1. CuAg3, film, in (110) orientation,, approximately 8 Å thick, {100} in cubic notation, with zinc replacing the outermost silver: DFT (PBEsol) electron work function 4.30 eV